DFT results

tetragonal Ti4GaSi7 (space group No. 119) / r2SCAN / cell volume per atom: 14 Å³ per atom